compound; space group; case; method; remark; result; observed
BaNi4O8; P-3m1; -; r²SCAN+U; -; "modulus of elasticity in shear 43 GPa; E-modulus 112 GPa"; -
Ir2BiSbS2; P21, #4; -; r2SCAN meta-GGA; -; magnetic moment per atom 0.00 μB/atom; -
cubic HfO2; -; -; r²SCAN, averaged at 300 K, over all directions; -; ⟨mh*⟩ 0.73 m_e; -
Se5S; C2, #5; temperature: 600, bands: hse06, carriers: holes, doping: 19; perturbation theory (r²SCAN); -; high-frequency dielectric constant used as input to AMSET 8.6; -
HfLu4Ge2O12; Pmmn, #59; -; HSE06 hybrid DFT; -; E_form -3.10 eV atom⁻¹; -
BeLi2GeS4; I-42m, #121; -; r2SCAN meta-GGA; -; "modulus of elasticity in shear 27 GPa; E-modulus 70 GPa"; -
GaSe3; P-1; -; HSE06 hybrid DFT; -; "theoretical minimum direct band gap 2.71 eV; density 4.05 g/cm^3; ΔE vs. competing phases 21 meV/atom"; -
SnCuCs3Te4; P212121, #19; -; HSE06 hybrid DFT; -; theoretical band-gap energy 1.81 eV; -
Ti6HfSc2; P6/mmm, #191; -; r2SCAN meta-GGA; -; magnetic moment per atom 0.00 μB/atom; -
Ba7Cl2F12; P-6, #174; -; r2SCAN meta-GGA; -; "modulus of elasticity in shear 25 GPa; E-modulus 65 GPa"; -
CdBiO2Cl; Pnma, #62; -; Meep, on r²SCAN with the gap of HSE06; -; "extinction ratio of the wire grid at 193 nm 29.8 dB; transmittance of the wire-grid polariser at a wavelength of 193 nm 31 %"; -
ZnW2Nb4Ti; P4mm, #99; -; a learned potential, on a structure that the potential relaxed and DFT didn't; -; "volume of the MLFF-optimized structure without DFT optimization 16.68 Å³/atom; MLFF formation energy E_form of the MLFF-optimised structure without DFT re-optimisation -0.029 eV atom⁻¹; machine-learned force field energy above the hull of competing phases (MLFF-optimised geometry, not optimised by DFT) 46 meV/atom"; -
BiNb6; P4/nmm, #129; (001)-oriented surface; r2SCAN meta-GGA; -; specific surface energy 0.13 J/m²; -
AlTi2HfB8; P6/mmm, #191; -; r2SCAN meta-GGA; -; bulk elastic modulus 236 GPa; -
BiTa3S6; P-62m; -; r2SCAN meta-GGA; -; "density 7.49 g/cm^3; ΔE vs. competing phases 30 meV/atom; E_coh 5.46 eV atom⁻¹; D(EF) 0.06 per eV per atom"; -
YAlTeO6; P312; -; HSE06 hybrid DFT; -; E_form -2.45 eV atom⁻¹; -
HoRh3B2; P6/mmm; -; phonons alone in r²SCAN, at 300 K; -; r2SCAN electron mean free path at 300 K 4.6 nm; -
Bi2Ni2TiMg; I-42d, #122; -; r2SCAN meta-GGA; -; volume per atom 19.0 Å³/atom; -
Re4MoB3; Cmcm, #63; -; time-dependent r²SCAN; -; main EELS peak energy (TDDFT) 28.2 eV; -
α-Al2O3; R-3c, #167; temperature: 300; r2SCAN meta-GGA; -; "maximum directional lattice thermal conductivity at 300 K from the Boltzmann transport equation with r2SCAN 38.81 W m-1 K-1; average lattice thermal conductivity κL at 300 K without isotope scattering (Boltzmann transport equation, r2SCAN) 36.55 W m-1 K-1; four-phonon scattering fraction for heat-carrying modes at 300 K from the Boltzmann transport equation with r2SCAN 3.2 %; phonon mean free path at 50% cumulative lattice thermal conductivity at 300 K (BTE, r2SCAN) 51.5 nm; lattice thermal conductivity along the a axis at 300 K from the Boltzmann transport equation with r2SCAN 35.33 W m-1 K-1; b-axis κl at T = 300 K obtained by solving the BTE with the r²SCAN functional 35.33 W m-1 K-1"; thermal conductivity 0.3 W/(cm K) (corundum, in the basal plane, 298 K)
B3 BeS; -; -; r2SCAN meta-GGA; -; clamped-ion permittivity ε∞ computed with the r2SCAN functional 4.94; -
Tm3S4; Pmmm; (210) surface; r²SCAN+rVV10; -; work function Φ 3.30 eV; -
BiCa4O3; P63/mmc, #194; -; r2SCAN meta-GGA; -; "lowest of the three principal plasma energies 0.91 eV; second-largest principal plasma energy ħω_p as a fraction of the largest 1; solar absorptivity of a planar surface 52 %; light transmittance τv of a layer of thickness 10 nm under daylight illumination 71 %; −ε′/ε″ (633 nm) 0.14; spectral reflectance at 633 nm 39 %"; -
BeSc3B5; P-62m, #189; spin-orbit: if heavy; phonons alone in r²SCAN, at 300 K; -; "electron-phonon resistivity ρe-ph at T = 300 K 13.86 μΩ cm; r2SCAN electron mean free path at 300 K, including any spin-orbit correction 10.5 nm"; -
Al4As2S3; Imm2, #44; -; r²SCAN+rVV10; -; volume per atom 22.4 Å³/atom; -
BiPt2Hf2KSb2; P3m1, #156; -; r2SCAN meta-GGA; with spin-orbit coupling; ΔE vs. competing phases 55 meV/atom; -
Os6WHf2Sc3; P-3m1, #164; -; r2SCAN meta-GGA; -; volume per atom 16.3 Å³/atom; -
Mg3Sb2; I41/acd, #142; -; r2SCAN meta-GGA; -; magnetic moment per atom 0.00 μB/atom; -
Au2Ag3Ba; P6/mmm, #191; -; r2SCAN meta-GGA; -; "density 10.53 g/cm^3; ΔE vs. competing phases 57 meV/atom; E_coh 3.26 eV atom⁻¹; D(EF) 0.49 per eV per atom"; -
CaLi3SbO5; P-1, #2; -; r2SCAN meta-GGA; -; E_form -2.26 eV atom⁻¹; -
CuNi3Ge2; P6/mmm, #191; -; DFT (PBEsol); -; volume per atom 13.4 Å³/atom; -
InRh3Ca2; P63/mmc, #194; spin-orbit: if heavy; isotropic Eliashberg theory in r²SCAN; -; Tc from the isotropic Eliashberg equations using r2SCAN with any SOC correction applied 0.2 K; -